Computed values

We ran MS-B86bl on the (11-20) surface of NbAuAl (P-6m2) (10.9 Å film) (remark: doubtful: it includes the strain energy of another functional's geometry) and found that its surface energy is 1.75 J/m2. We ran HSE on the (010) surface of InGaSb2 (Pmc21) (7.7 Å film) (remark: doubtful: it includes the strain energy of another functional's geometry) and found that its surface energy is 0.40 J/m2. When the (100) surface of Co6Pd (I4/mmm) (3.8 Å film) is calculated with GGA-PBEsol, the surface energy is 2.65 J/m2. We ran PET-MAD-S 1.6 (machine-learned potential) on the (100) surface of RaPo3 (P4/mbm) (16.5 Å film) and found that its surface energy is 0.22 J/m2. We ran HISS on the (11-20) face of SrCu$_{2}$Se$_{2}$ (P-3m1, No. 164) (8.2 Å thick film) (remark: doubtful: it includes the strain energy of another functional's geometry) and found that its surface energy is 0.44 J/m2. We ran r²SCAN on the (100) face of Zr$_{2}$Ni$_{2}$Au (P4/mbm, No. 127) (10.4 Å thick film) and found that its surface energy is 2.07 J/m2. When the (110) face of La$_{2}$InGa (Fm-3m, No. 225) (13.5 Å thick film) is calculated with rev-vdW-DF2 (remark: doubtful: it includes the strain energy of another functional's geometry), the surface energy is 0.98 J/m2. We ran GGA-PBEsol on the (10-10) face of Mg$_{3}$RhAg$_{2}$ (P-3m1, No. 164) (7.8 Å thick film) and found that its surface energy is 1.33 J/m2. We ran r²SCAN on the (110) face of AgZnTe$_{2}$ (I-42d, No. 122) (8.8 Å thick film) and found that its surface energy is 0.32 J/m2. When the (110) face of Sc$_{3}$Co$_{2}$Zn (P4/mmm, No. 123) (8.7 Å thick film) is calculated with MACE-MPA-0 (machine-learned potential), the surface energy is 1.35 J/m2. We ran LDA on the (010) face of AgZnGaS$_{3}$ (Cm, No. 8) (5.7 Å thick film) (remark: doubtful: it includes the strain energy of another functional's geometry) and found that its surface energy is 0.58 J/m2. When the (001) face of Ni$_{4}$AgS$_{8}$ (F-43m, No. 216) (9.6 Å thick film) is calculated with MS-B86bl (remark: doubtful: it includes the strain energy of another functional's geometry), the surface energy is 0.20 J/m2.